Calculations on Cr2 Mg1 Se4 [#227] with DFT (r2SCAN) yield an average partial charge on magnesium by Bader partitioning of 1.64 e, an average partial charge on chromium by Bader partitioning of 1.30 e and an average partial charge on selenium by Bader partitioning of -1.06 e.
With r²SCAN+rVV10, we obtain for Am1 K4 P2 S8 [#72] a volume of 25.2 A^3/atom.
With r²SCAN shifted to the HSE06 gap, we obtain for Ag2 K2 Pu1 S4 [#12] a real part of the refractive index at 589 nm with the electric field 9° off the a axis of 1.95, a refractive index at 589 nm for light polarized along b of 2.12 and an index of refraction at 589 nm almost perpendicular to the ab-plane of 2.43.
With DFT (r2SCAN), we obtain for K3 N11 P6 [#213] a ΔE_f of -0.77 eV per atom.